{"compound": "CaF₂ (calcium fluoride)", "space_group": "#26", "method": "PBE+D3(BJ)", "remark": "doubtful: it includes the strain energy of another functional's geometry", "relative total energy (Pnma phase taken as zero) [meV/atom]": 150.2}
{"compound": "NiGe (nickel germanide)", "space_group": "#194", "method": "LAK", "remark": "doubtful: it includes the strain energy of another functional's geometry", "relative total energy (Pnma phase taken as zero) [meV/atom]": 47.56}